{"formula": "Cu5Zn2Ge", "sg": "I4/mmm", "xc": "DFT (r2SCAN)", "bare Drude plasma energy [eV]": 8.02, "minimum unscreened plasma energy over polarizations [eV]": 7.92, "lowest volume plasmon energy Ep [eV]": 15.32, "localized surface plasmon resonance quality factor −ε1/ε2 at 633 nm": 1.1, "solar absorptance αs (opaque) [%]": 24, "VLT (10 nm film) [%]": 32}
{"formula": "orthorhombic Au1 Ca2 Cu1", "sg": "Amm2", "xc": "DFT (r2SCAN)", "bare Drude plasma energy [eV]": 4.70, "minimum unscreened plasma energy over polarizations [eV]": 3.98, "lowest volume plasmon energy Ep [eV]": 8.56, "localized surface plasmon resonance quality factor −ε1/ε2 at 633 nm": 0.41, "solar absorptance αs (opaque) [%]": 36, "VLT (10 nm film) [%]": 37}